First-principles data

Formula; Space group; System; Theory; Remark; Result
LaNiGa2 intermetallic; Cmmm, no. 65; neutral point defect V(La), La-rich; r²SCAN; -; energy of formation 4.1 eV
GeO2 (germanium oxide); P3121, no. 152; titanium hopping between interstitial positions, α-quartz, q = +2; r²SCAN; At the highest saddle the closed shell isn't the lowest electronic state; migration energy (E_m) for three-dimensional transport 2.33 eV
YPSe3S(011) surface; P-1, no. 2; Se (out of YSe) termination above Se, P, Y (out of YSe) and S, from the bulk band edges; r2SCAN+rVV10; -; E_vac − E_CBM 4.6 eV
Co2C (dicobalt carbide); Pnnm, no. 58; -; r²SCAN; -; Co–C nearest-neighbor distance 1.89 Å
Mg2HfO4 (magnesium hafnium oxide); C2/m, no. 12; point defect Mg(Hf); r2SCAN with HSE06 band edges; further charges may be stable; "N_unpaired (q = -1) 1; N_unpaired (q = -2) 0.00"
InGaZnO4 (indium gallium zinc oxide); P2/m, no. 10; (Mg(Zn) + V(In)) complex, an ordered alloy; r²SCAN; "the host may rearrange around Mg_Zn–v_In(0); Mg_Zn–v_In can rearrange into a lower defect"; metastable acceptor ionization energy (0/-) -0.07 eV
Ca3Ag4Ge4 (calcium silver germanide); Immm, no. 71; (100) surface plane, Ca3Ag4Ge4 termination above Ca3Ag4Ge4; r²SCAN; -; "Ag surface-atom displacement along the outward normal, referenced to the slab center -0.19 Å; Ge surface-atom displacement along the outward normal, referenced to the slab center 0.14 Å"
CaMgGeO4; Pnma; neutral Mg vacancy, Mg-rich; r²SCAN; -; "unrelaxed E_form 10.55 eV; change in net magnetisation 2 μB"
LaPd6Bi; P4/mmm; (001) surface, ending in PdBi over 2 Pd; r²SCAN; -; work function 4.3 eV
Ag2O3 (disilver trioxide); Fdd2, no. 43; point defect V(Ag); r2SCAN with HSE06 band edges; -; "N_unpaired (q = +2) 1; N_unpaired (q = +1) 0.00; N_unpaired (q = -1) 0.00"
NaFeF3; Cmcm; (011) surface, ending in F over F and F, from the bulk band edges; HSE; -; VBM depth below vacuum 6.1 eV
Sr4Nb2O9; P63/m; Nb on Sr's site, site 2b at 0 0 0; HSE; -; "ε(3+/2+) − E_v 3.27 eV; E_c − ε(3+/2+) 2.14 eV; ε(2+/+) − E_v 3.66 eV; E_c − ε(2+/+) 1.76 eV; ε(+/0) − E_v 4.19 eV; donor ionization energy (+/0) 1.22 eV"
wurtzite GaN; P63mc; Cd on Ga's site next to Li on Ga's site; HSE; the host may rearrange around Cd_Ga–Li_Ga(+1); binding energy of the complex (E_F at the VBM, positive if bound) 1.12 eV
BaP4Te2(101) surface; Pnma, no. 62; a half layer of Te termination above Ba; r2SCAN+rVV10; -; Te surface-atom displacement along the outward normal, referenced to the slab center 0.00 Å
ScAlN2; Pmc21; interstitial N; HSE; -; "ε(2+/+) − E_v 0.55 eV; E_c − ε(2+/+) 3.67 eV; ε(+/0) − E_v 1.09 eV; donor ionization energy (+/0) 3.14 eV; acceptor ionization energy (0/-) 1.78 eV; E_c − ε(0/-) 2.44 eV"
Li3HoSb2 (lithium holmium antimonide); P-3m1, no. 164; point defect Mg(Ho); HSE; 4f levels left out; "acceptor ionization energy (0/-) 0.00 eV; E_c − ε(0/-) 0.14 eV"
AlN (aluminium nitride); P63mc, no. 186; lanthanum hopping between interstitial positions, wurtzite, q = +3; r²SCAN; In r2SCAN a form with the displaced host atom further from the guest, or the host further rearranged, lies up to 1.0 eV below the lowest compact form; "E_m in the (0 0 1) plane 1.63 eV; upper bound to the energy barrier for migration in three dimensions 1.79 eV"
Bi4Ti3O12; Pc; Pb on Bi's site, site 2a at 0.45 0.25 0.74; r2SCAN with HSE06 band edges; -; "ZPL energy for electron capture by the 0 charge state 2.98 eV; lattice relaxation energy for electron capture by the 0 charge state 0.86 eV; average vibrational quantum for electron capture by a centre of charge 0 57 meV; lower-bound estimate of the Huang–Rhys parameter S for electron trapping in charge state 0 15.0; configuration-coordinate crossing-point barrier for electron capture by the 0 charge state 1.30 eV; emission maximum assuming radiative electron capture by a center of charge 0 2.12 eV"
SrPtGe (strontium platinum germanide); P213, no. 198; (100) surface plane, Ge termination above Sr; r²SCAN; -; isotropic surface stress f (tensile positive) 0.8 N/m
beta-gallium(II) selenide; P63/mmc, no. 194; point defect Br(Se); r2SCAN+rVV10 with HSE06 band edges; -; "N_unpaired (q = +1) 0.00; N_unpaired (q = 0) 1; N_unpaired (q = -1) 0.00"
tetragonal iron hemiboride; -; single copper impurity atom; r²SCAN; "it replaces Fe; with a chemical potential of -0.19 eV for the replaced atom"; impurity solution energy relative to its pure element 0.69 eV
In2AlP3 (indium aluminum phosphide); I-4m2, no. 119; (100) surface plane, In2AlP3 termination above In2AlP3, from the bulk band edges; r²SCAN; -; E_vac − E_CBM 3.7 eV
SrB2S4; P21/c, no. 14; point defect S(B), site 4e at 0.27 0.73 0.82, in the growth that favours it most; r2SCAN with HSE06 band edges; further charges may be stable; "defect formation energy at the valence band maximum (q = +3) 1.07 eV; defect formation energy at the valence band maximum (q = +2) 1.36 eV; defect formation energy at the valence band maximum (q = +1) 1.94 eV; defect formation energy at the valence band maximum (q = 0) 2.73 eV; defect formation energy at the valence band maximum (q = -1) 4.22 eV; defect formation energy at the valence band maximum (q = -2) 6.44 eV"
BaIr2Al9; P6/mmm; dilute Hf solute; r²SCAN; it replaces Al; "solution energy referenced to the solute chemical potential at saturation 2.05 eV; volume change 13.2 Å³ per solute atom; binding energy E_b of the most strongly bound adjacent solute–vacancy pair 1.35 eV"